First-principles data

According to DD-PBE0 on HSE06 geometries, B substituting for Ga next to a Ga vacancy defect (B_Ga–Vac_Ga) in hexagonal GaN (charge -2, spin 1/2, about C1 symmetry, nucleus: Ga with 4 N at 1.92 to 2.00 Å, 3.26 Å from the atom with the most spin) has a ⁶⁹Ga quadrupolar coupling constant CQ of -7.41 MHz and a site spin magnetisation (Voronoi-cell integration) of -0.002 electrons.